{"formula": "GaAlYLaO6", "sg": "R3, rhombohedral", "case": "v_Ga×, pure-element reservoirs, 40-atom supercell", "xc": "PET-OMat-S (machine-learned potential)", "E_f [eV]": 8.29}
{"formula": "K2SbNbO6", "sg": "Pm", "case": "neutral H interstitial, 30-atom cell, from the pure elements", "xc": "SevenNet-0 (machine-learned potential)", "E_f [eV]": -0.14}
{"formula": "rocksalt hafnium nitride", "sg": "Fm-3m, cubic", "case": "v_Hf×, calculated in a cell of 32 atoms", "xc": "DFT (PBE)", "mean density of states in a window of roughly ±0.4 eV centred on E_F [states/eV per atom]": 0.280}
{"formula": "Ti2NiMnO6", "sg": "R3, rhombohedral", "case": "vanadium substituting for Ti (site 1 of 2), site fraction 1/8", "xc": "MS2", "remark": "not the ground state", "total magnetization of the cell [Bohr magnetons]": 13, "maximum local spin moment [Bohr magnetons]": 1.654}
{"formula": "AgLa3SiS7", "sg": "P6_3, hexagonal", "xc": "PET-MAD-S 1.6+D3(BJ) (machine-learned potential)", "formation enthalpy [eV per atom]": -1.95}
{"formula": "ZnLaPO", "sg": "Pmmn, orthorhombic", "case": "v_P×, +0.5% biaxial epitaxial strain on (100) (ordered-phase indexing), 32-atom simulation cell", "xc": "DFT (PBE)", "remark": "doubtful", "total magnetization of the cell [Bohr magnetons]": 0.406, "maximum local spin moment [Bohr magnetons]": 0.039}
{"formula": "SiGe", "sg": "C2/c", "case": "(001) surface, 11.1 Å film, hydrogen-capped", "xc": "DFT (PBEsol)", "valence band maximum below the vacuum level [eV]": 4.79}
{"formula": "EuTe", "sg": "Fm-3m", "case": "(001) surface, 15.9 Å film", "xc": "DFT (PBEsol)", "net spin moment [μB/atom]": 3.49}
{"formula": "LiO4I", "sg": "I41/a", "case": "sheet, 3 layers", "xc": "PBE+D3(BJ)", "cleaving energy [J/m^2]": 0.40}
{"formula": "Al2PAs", "sg": "P3m1, trigonal", "case": "As_Al× (next to 1 As and 3 P), calculated in a cell of 32 atoms", "xc": "r2SCAN0", "calculated largest spacing between adjacent energy levels near the Fermi level [eV]": 1.511, "calculated E_gap (HOMO-LUMO) [eV]": 1.511}
{"formula": "AlGa3Sb4 (11-20)", "sg": "P3m1, trigonal", "case": "6.5 Å thick film", "xc": "DFT (PBEsol)", "valence band maximum below the vacuum level [eV]": 4.99}
{"formula": "NbW2ZrSi4", "sg": "Pm", "xc": "PET-OMat-S (machine-learned potential)", "bulk elastic modulus [GPa]": 186}
{"formula": "rocksalt tin monophosphide", "sg": "Fm-3m, cubic", "case": "v_Sn×, calculated in a cell of 32 atoms", "xc": "DFT (PBE)", "mean density of states in a window of roughly ±0.4 eV centred on E_F [states/eV per atom]": 0.375}
{"formula": "AlGaIn2N4", "sg": "P3m1, trigonal", "case": "v_N× (next to 3 Al and 1 Ga), pure-element reservoirs, 32-atom supercell", "xc": "r2SCAN meta-GGA", "remark": "doubtful: it includes the strain energy of another functional's geometry", "E_f [eV]": 4.61}
{"formula": "In4Al2PSb5", "sg": "P3m1", "case": "Se substituting for Sb (site 1 of 5), 1 in 15", "xc": "DFT (PBEsol)", "a [Å]": 4.431, "lattice parameter c [Å]": 21.88, "doped-site bond distance d_avg, averaged over the 4 nearest neighbours [Å]": 2.701, "relative change in volume per atom [%]": -0.475}
{"formula": "Rh6MgAs4", "sg": "P-6m2, hexagonal", "xc": "DFT (PBEsol)", "mean density of states in a window of roughly ±0.4 eV centred on E_F [states/eV per atom]": 0.468}